formula & case & theory & remark & result \\
\hline
amorphous In-Ga-Zn oxide (In:Ga:Zn = 5:1:3) & O atom (bonded to 4 In; 2.85 Å from the defect) at an O vacancy (charge +2; the missing O was bonded to 2 In and 1 Zn; nearest metals Zn at 2.0 Å, In at 2.4 Å, In at 2.5 Å, In at 3.4 Å and In at 3.5 Å) & DFT (r2SCAN) & not checked against measurements; a learned potential made the glass; without the cell's charged background, about 0.2 eV higher per unit of positive charge; with the core hole its sign may differ & O 1s binding energy shift in the initial-state approximation, relative to the O mean in the pristine film -0.18 eV; initial-state O 1s core-level binding energy shift relative to the same atom in the defect-free structure 0.14 eV \\
amorphous mixed oxide of indium, gallium and zinc in the atomic proportions 1:3:6 & O atom (bonded to 4 Zn; 3.78 Å from the defect) at interstitial H (charge -1; as H on metal; nearest metals Ga at 1.6 Å, Zn at 1.9 Å, Ga at 2.5 Å, Zn at 3.2 Å and Zn at 3.5 Å) & DFT (r2SCAN) & not checked against measurements; a learned potential made the glass; usually not the lowest form at this charge; without the cell's charged background, about 0.2 eV higher per unit of positive charge; with the core hole its sign may differ & O 1s binding energy shift in the initial-state approximation, relative to the O mean in the pristine film 0.16 eV; initial-state O 1s core-level binding energy shift relative to the same atom in the defect-free structure 0.00 eV \\
InGaZnO4 in a low-density amorphous state at 5.53 g/cm³ & O atom (bonded to 1 Ga and 3 Zn; to 1 Ga and 2 Zn without the defect; 2.78 Å from the defect) at an O vacancy (charge +2; the missing O was bonded to 1 In and 3 Zn; nearest metals Zn at 2.1 Å, In at 2.2 Å, Zn at 2.7 Å, Zn at 2.8 Å and Ga at 3.3 Å) & DFT (r2SCAN) & not checked against measurements; a learned potential made the glass; without the cell's charged background, about 0.2 eV higher per unit of positive charge; with the core hole its sign may differ & O 1s binding energy shift in the initial-state approximation, relative to the O mean in the pristine film 0.33 eV; initial-state O 1s core-level binding energy shift relative to the same atom in the defect-free structure 0.68 eV \\
amorphous mixed oxide of indium, gallium and zinc in the atomic proportions 2:1:1 & O atom (bonded to 1 In, 2 Ga and 1 Zn; 3.51 Å from the defect) at interstitial H (charge +1; as a hydroxyl; nearest metals In at 2.6 Å, In at 2.7 Å, In at 2.7 Å, Zn at 2.8 Å and Ga at 3.2 Å) & DFT (r2SCAN) & not checked against measurements; a learned potential made the glass; without the cell's charged background, about 0.2 eV higher per unit of positive charge; with the core hole its sign may differ & O 1s binding energy shift in the initial-state approximation, relative to the O mean in the pristine film 0.52 eV; initial-state O 1s core-level binding energy shift relative to the same atom in the defect-free structure 0.12 eV \\
amorphous In-Ga-Zn oxide (In:Ga:Zn = 1:1:4) & O atom (bonded to 4 Zn; 3.64 Å from the defect) at an O vacancy holding two H (charge +2; as one H on metal and a hydroxyl; the missing O was bonded to 1 Ga and 2 Zn; nearest metals Ga at 1.8 Å, Zn at 1.9 Å, Zn at 2.9 Å, Ga at 3.3 Å and Zn at 3.4 Å) & DFT (r2SCAN) & not checked against measurements; a learned potential made the glass; without the cell's charged background, about 0.2 eV higher per unit of positive charge; with the core hole its sign may differ & O 1s binding energy shift in the initial-state approximation, relative to the O mean in the pristine film -0.42 eV; initial-state O 1s core-level binding energy shift relative to the same atom in the defect-free structure 0.03 eV \\
amorphous In-Ga-Zn oxide (In:Ga:Zn = 2:1:3) & O atom (bonded to 2 In and 2 Zn; 2.63 Å from the defect) at interstitial H (charge -1; as H on metal; nearest metals In at 1.8 Å, In at 2.5 Å, In at 2.9 Å, In at 3.2 Å and Zn at 3.3 Å) & DFT (r2SCAN) & not checked against measurements; a learned potential made the glass; usually not the lowest form at this charge; without the cell's charged background, about 0.2 eV higher per unit of positive charge; with the core hole its sign may differ & O 1s binding energy shift in the initial-state approximation, relative to the O mean in the pristine film -0.05 eV; initial-state O 1s core-level binding energy shift relative to the same atom in the defect-free structure -0.13 eV \\
amorphous In-Ga oxide (In:Ga = 2:1) & O atom (bonded to 3 In and 1 Ga; to 2 In and 1 Ga without the defect; 2.93 Å from the defect) at an O vacancy holding one H (charge -1; as H on metal; the missing O was bonded to 3 In and 1 Ga; nearest metals In at 1.7 Å, Ga at 2.2 Å, In at 2.2 Å, Ga at 2.5 Å and Ga at 3.5 Å) & DFT (r2SCAN) & not checked against measurements; a learned potential made the glass; metals trap two of the electrons, and in HSE06 such forms are almost never as stable as charge +1; without the cell's charged background, about 0.2 eV higher per unit of positive charge; with the core hole its sign may differ & O 1s binding energy shift in the initial-state approximation, relative to the O mean in the pristine film 0.75 eV; initial-state O 1s core-level binding energy shift relative to the same atom in the defect-free structure 0.08 eV \\
a-InZnO (In:Zn = 1:3) & O atom (bonded to 2 In and 1 Zn; to 2 In and 2 Zn without the defect; 3.44 Å from the defect) at interstitial H (charge -1; as a hydroxyl; nearest metals Zn at 2.2 Å, Zn at 2.4 Å, Zn at 2.4 Å, In at 2.6 Å and Zn at 2.7 Å) & DFT (r2SCAN) & not checked against measurements; a learned potential made the glass; it may ionize in a larger cell; metals trap two of the electrons, and in HSE06 such forms are almost never as stable as charge +1; includes a lasting rearrangement of the glass; without the cell's charged background, about 0.2 eV higher per unit of positive charge; with the core hole its sign may differ & O 1s binding energy shift in the initial-state approximation, relative to the O mean in the pristine film -0.43 eV; initial-state O 1s core-level binding energy shift relative to the same atom in the defect-free structure -0.60 eV \\
amorphous Ga-Zn oxide (Ga:Zn = 2:1) & O atom (bonded to 3 Zn; to 1 Ga and 3 Zn without the defect; 2.31 Å from the defect) at an O vacancy holding one H (charge +1; as H on metal; the missing O was bonded to 2 Ga and 2 Zn; nearest metals Ga at 1.8 Å, Zn at 2.1 Å, Ga at 2.4 Å, Zn at 2.6 Å and Ga at 3.4 Å) & DFT (r2SCAN) & not checked against measurements; a learned potential made the glass; without the cell's charged background, about 0.2 eV higher per unit of positive charge; with the core hole its sign may differ & O 1s binding energy shift in the initial-state approximation, relative to the O mean in the pristine film -0.98 eV; initial-state O 1s core-level binding energy shift relative to the same atom in the defect-free structure -0.36 eV \\
amorphous Ga2O3 & O atom (bonded to 3 Ga; 2.45 Å from the defect) at an O vacancy holding one H (charge +1; as H on metal; the missing O was bonded to 3 Ga; nearest metals Ga at 1.7 Å, Ga at 1.8 Å, Ga at 2.4 Å, Ga at 3.0 Å and Ga at 3.1 Å) & DFT (r2SCAN) & not checked against measurements; a learned potential made the glass; includes a lasting rearrangement of the glass; without the cell's charged background, about 0.2 eV higher per unit of positive charge; with the core hole its sign may differ & O 1s binding energy shift in the initial-state approximation, relative to the O mean in the pristine film 0.41 eV; initial-state O 1s core-level binding energy shift relative to the same atom in the defect-free structure 0.59 eV \\
amorphous mixed oxide of indium, gallium and zinc in the atomic proportions 5:1:6 & O atom (bonded to 3 In and 1 Zn; 2.66 Å from the defect) at an O vacancy (charge +2; the missing O was bonded to 1 In and 3 Zn; nearest metals Zn at 2.0 Å, In at 2.3 Å, Zn at 2.4 Å, Zn at 2.5 Å and In at 3.6 Å) & DFT (r2SCAN) & not checked against measurements; a learned potential made the glass; without the cell's charged background, about 0.2 eV higher per unit of positive charge; with the core hole its sign may differ & O 1s binding energy shift in the initial-state approximation, relative to the O mean in the pristine film 0.31 eV; initial-state O 1s core-level binding energy shift relative to the same atom in the defect-free structure 0.31 eV \\
amorphous In-Ga oxide (In:Ga = 1:1) & O atom (bonded to 2 In and 1 Ga; 2.92 Å from the defect) at an O vacancy holding one H (charge -1; as H on metal; the missing O was bonded to 3 In; nearest metals In at 1.7 Å, In at 1.9 Å, In at 2.4 Å, Ga at 3.4 Å and In at 3.4 Å) & DFT (r2SCAN) & not checked against measurements; a learned potential made the glass; metals trap two of the electrons, and in HSE06 such forms are almost never as stable as charge +1; without the cell's charged background, about 0.2 eV higher per unit of positive charge; with the core hole its sign may differ & O 1s binding energy shift in the initial-state approximation, relative to the O mean in the pristine film -0.39 eV; initial-state O 1s core-level binding energy shift relative to the same atom in the defect-free structure 0.09 eV \\
amorphous mixed oxide of indium, gallium and zinc in the atomic proportions 4:1:1 & O atom (bonded to 2 In and 1 Zn; 3.93 Å from the defect) at an O vacancy holding one H (charge -1; as H on metal; the missing O was bonded to 1 In and 2 Ga; nearest metals Zn at 1.7 Å, In at 1.8 Å, In at 2.3 Å, In at 2.4 Å and Ga at 3.5 Å) & DFT (r2SCAN) & not checked against measurements; a learned potential made the glass; metals trap two of the electrons, and in HSE06 such forms are almost never as stable as charge +1; without the cell's charged background, about 0.2 eV higher per unit of positive charge; with the core hole its sign may differ & O 1s binding energy shift in the initial-state approximation, relative to the O mean in the pristine film -0.44 eV; initial-state O 1s core-level binding energy shift relative to the same atom in the defect-free structure -0.13 eV \\
amorphous mixed oxide of indium, gallium and zinc in the atomic proportions 1:3:2 & O atom (bonded to 1 Ga and 2 Zn; 3.28 Å from the defect) at interstitial H (charge +1; as a hydroxyl; nearest metals Zn at 2.4 Å, In at 2.4 Å, Zn at 2.5 Å, Zn at 2.7 Å and Zn at 2.7 Å) & DFT (r2SCAN) & not checked against measurements; a learned potential made the glass; without the cell's charged background, about 0.2 eV higher per unit of positive charge; with the core hole its sign may differ & O 1s binding energy shift in the initial-state approximation, relative to the O mean in the pristine film -0.39 eV; initial-state O 1s core-level binding energy shift relative to the same atom in the defect-free structure 0.11 eV \\
a-In2O3 & O atom (bonded to 3 In; 3.79 Å from the defect) at an O vacancy holding one H (charge -1; as H on metal; the missing O was bonded to 3 In; nearest metals In at 2.1 Å, In at 2.4 Å, In at 2.5 Å, In at 3.2 Å and In at 3.6 Å) & DFT (r2SCAN) & not checked against measurements; a learned potential made the glass; it may ionize in a larger cell; metals trap two of the electrons, and in HSE06 such forms are almost never as stable as charge +1; includes a lasting rearrangement of the glass; without the cell's charged background, about 0.2 eV higher per unit of positive charge; with the core hole its sign may differ & O 1s binding energy shift in the initial-state approximation, relative to the O mean in the pristine film -0.09 eV; initial-state O 1s core-level binding energy shift relative to the same atom in the defect-free structure -0.06 eV \\
a-InZnO (In:Zn = 1:1) & O atom (bonded to 4 Zn; 3.46 Å from the defect) at interstitial H (charge -1; as a hydroxyl; nearest metals Zn at 2.7 Å, In at 2.7 Å, In at 2.8 Å, Zn at 2.8 Å and In at 3.0 Å) & DFT (r2SCAN) & not checked against measurements; a learned potential made the glass; it may ionize in a larger cell; metals trap two of the electrons, and in HSE06 such forms are almost never as stable as charge +1; includes a lasting rearrangement of the glass; without the cell's charged background, about 0.2 eV higher per unit of positive charge; with the core hole its sign may differ & O 1s binding energy shift in the initial-state approximation, relative to the O mean in the pristine film 0.12 eV; initial-state O 1s core-level binding energy shift relative to the same atom in the defect-free structure 0.11 eV \\
amorphous mixed oxide of indium, gallium and zinc in the atomic proportions 3:1:1 & O atom (neighbours Ga at 1.81 Å (which has 5 O), In at 2.13 Å (6 O), In at 2.18 Å (6 O)), defect-free, quenched sample 1 & DFT (r2SCAN) & not checked against measurements; a learned potential made the glass & O 1s binding energy shift in the initial-state approximation, relative to the O mean in the pristine film -0.19 eV \\
a-InZnO (In:Zn = 1:5) & O atom (bonded to 4 Zn; 3.40 Å from the defect) at interstitial H (charge -1; as a hydroxyl; nearest metals Zn at 2.4 Å, Zn at 2.5 Å, Zn at 2.5 Å, Zn at 2.6 Å and Zn at 2.7 Å) & DFT (r2SCAN) & not checked against measurements; a learned potential made the glass; metals trap two of the electrons, and in HSE06 such forms are almost never as stable as charge +1; includes a lasting rearrangement of the glass; without the cell's charged background, about 0.2 eV higher per unit of positive charge; with the core hole its sign may differ & O 1s binding energy shift in the initial-state approximation, relative to the O mean in the pristine film -0.04 eV; initial-state O 1s core-level binding energy shift relative to the same atom in the defect-free structure 0.03 eV \\
amorphous mixed oxide of indium, gallium and zinc in the atomic proportions 4:2:3 & O atom (bonded to 1 In, 1 Ga and 1 Zn; 2.83 Å from the defect) at interstitial H (charge -1; as H on metal; nearest metals In at 1.8 Å, Ga at 2.3 Å, Ga at 2.7 Å, Zn at 2.8 Å and Zn at 3.0 Å) & DFT (r2SCAN) & not checked against measurements; a learned potential made the glass; usually not the lowest form at this charge; without the cell's charged background, about 0.2 eV higher per unit of positive charge; with the core hole its sign may differ & O 1s binding energy shift in the initial-state approximation, relative to the O mean in the pristine film 0.05 eV; initial-state O 1s core-level binding energy shift relative to the same atom in the defect-free structure 0.09 eV \\
amorphous In-Ga-Zn oxide (In:Ga:Zn = 2:2:1) & O atom (bonded to 2 Ga and 1 Zn; 2.23 Å from the defect) at interstitial H (charge -1; as H on metal; nearest metals Zn at 1.8 Å, In at 1.8 Å, Ga at 2.5 Å, Ga at 3.1 Å and In at 3.2 Å) & DFT (r2SCAN) & not checked against measurements; a learned potential made the glass; usually not the lowest form at this charge; without the cell's charged background, about 0.2 eV higher per unit of positive charge; with the core hole its sign may differ & O 1s binding energy shift in the initial-state approximation, relative to the O mean in the pristine film -0.18 eV; initial-state O 1s core-level binding energy shift relative to the same atom in the defect-free structure -0.75 eV \\
amorphous In-Ga oxide (In:Ga = 1:2) & O atom (neighbours Ga at 1.82 Å (which has 4 O), Ga at 1.87 Å (5 O), Ga at 2.10 Å (5 O); 2.42 Å from the defect) at an O vacancy holding one H (charge -1; as H on metal; the missing O was bonded to 4 Ga; nearest metals Ga at 1.7 Å, Ga at 2.0 Å, Ga at 2.2 Å, Ga at 2.2 Å and Ga at 3.3 Å) & DFT (r2SCAN) & not checked against measurements; a learned potential made the glass; it may ionize in a larger cell; metals trap two of the electrons, and in HSE06 such forms are almost never as stable as charge +1; without the cell's charged background, about 0.2 eV higher per unit of positive charge; with the core hole its sign may differ & O 1s binding energy shift in the initial-state approximation, relative to the O mean in the pristine film -0.02 eV; initial-state O 1s core-level binding energy shift relative to the same atom in the defect-free structure 0.62 eV \\